{"compound": "polar Pca2₁ ZrO₂ containing Er on 6.25% of cation sites together with compensating O-site vacancies on 1.56% of O sites", "system": "+2% biaxially strained (111) film, disorder represented by a single Zr₃₀Er₂O₆₃ SQS, concerted polarization flip, polar and spacer layers exchanging roles", "method": "r2SCAN+rVV10", "mean anion–cation relative displacement [Å]": 0.463, "path-averaged effective charge of an anion [e]": -1.96}
{"compound": "polar Pca2₁ HfO₂ containing Sr on 6.25% of cation sites together with compensating O-site vacancies on 3.12% of O sites", "system": "(001)-oriented film at -2% epitaxial strain, biaxial, one Hf₃₀Sr₂O₆₂ special quasirandom structure, uniform switching through the t-phase", "method": "r2SCAN+rVV10", "remark": "the tetragonal structure is distorted", "mean anion–cation relative displacement [Å]": 0.474, "path-averaged effective charge of an anion [e]": -2.03}
{"compound": "polar orthorhombic (Pca21) Hf0.5Zr0.5O2 with Sn on 6.25% of the cation sites", "system": "(001) film at -2% biaxial strain, one quasi-random Hf15Zr15Sn2O64 cell, uniform polarization reversal through the tetragonal structure", "method": "r2SCAN+rVV10", "mean anion–cation relative displacement [Å]": 0.599, "path-averaged effective charge of an anion [e]": -2.02}
{"compound": "cation-codoped polar orthorhombic ZrO₂ containing La (12.5% of cation sites) and Mo (6.25% of cation sites)", "system": "zero stress, one Zr₂₆La₄Mo₂O₆₄ SQS supercell, coherent switching, oxygen moving across the cation planes, Pbcm pathway", "method": "r2SCAN+rVV10", "mean anion–cation relative displacement [Å]": 0.821, "path-averaged effective charge of an anion [e]": -2.02}
{"compound": "w-GaN:In with In at 8.33% of cation sites", "system": "uniform switching path through layered-hexagonal, (0001) film, ε_biax = 0%, one quasirandom Ga₄₄In₄N₄₈ cell", "method": "r2SCAN+rVV10", "mean anion–cation relative displacement [Å]": 1.283, "path-averaged effective charge of an anion [e]": -2.97}
{"compound": "Pca2₁ Hf₀.₅Zr₀.₅O₂ with 12.5% Gd on cation sites and 6.25% F on anion sites", "system": "zero stress, one Hf₁₄Zr₁₄Gd₄O₆₀F₄ SQS supercell, coherent switching, oxygen moving across the cation planes, Pbcm pathway", "method": "r2SCAN+rVV10", "mean anion–cation relative displacement [Å]": 0.732, "path-averaged effective charge of an anion [e]": -1.89}
{"compound": "polar Pca2₁ Hf₀.₅Zr₀.₅O₂ containing Lu on 6.25% of cation sites together with compensating O-site vacancies on 1.56% of O sites", "system": "biaxially strained (+2%) (001) film, single Hf₁₅Zr₁₅Lu₂O₆₃ SQS, coherent polarization reversal, O-crossing path through Pbcm (cation planes traversed)", "method": "r2SCAN+rVV10", "mean anion–cation relative displacement [Å]": 0.729, "path-averaged effective charge of an anion [e]": -2.08}
{"compound": "cation-codoped polar orthorhombic HfO₂ containing Mg (6.25% of cation sites) and W (6.25% of cation sites)", "system": "zero stress, single Hf₂₈Mg₂W₂O₆₄ SQS cell, homogeneous polarization switching with polar and spacer layers interchanged", "method": "r2SCAN+rVV10", "mean anion–cation relative displacement [Å]": 0.555, "path-averaged effective charge of an anion [e]": -1.97}